Simulation summary

Calculations on SnInZnSc [Pmmm] with r²SCAN yield an average net Bader charge per Sc atom of 1.40 e, an average net Bader charge per Zn atom of -0.29 e, an average net Bader charge per In atom of -0.36 e and an average net Bader charge per Sn atom of -0.75 e.
Calculations on CsAcGeO4 [P21/m] with r²SCAN yield an average electron effective mass of 0.42 mₑ.